H(ads) on Ir(111) with an existing CO coverage of 3.9 nm⁻² (slab area 1.03 × 10⁻¹⁴ cm² per cell) was studied in optB88-vdW//rev-vdW-DF2 (remark: the same calculation in rev-vdW-DF2 missed its lab check on clean surfaces), where its formation energy (against H2(g)) equals -0.34 eV and its change in adsorption energy from the clean surface (positive if weaker) equals 0.13 eV.